DFT results

With HSE, we obtain for vanadium (V, which isn't a vacancy) on Ge's site in rutile GeO2 (P42/mnm) (charge -1, spin 1, about D2h symmetry, nucleus: Ge with 6 O at 1.84 to 1.92 Å, 3.44 Å from the atom with the most spin, mean of 4 alike) a quadrupole coupling eQVzz/h of ⁷³Ge of 24.5 MHz, a field-gradient asymmetry η of 0.70, a net spin on the atom (in its Voronoi cell) of 0.003 electrons, a net s spin on the atom (in its PAW sphere) of 0.002 electrons and a net p spin on the atom (in its PAW sphere) of 0.002 electrons.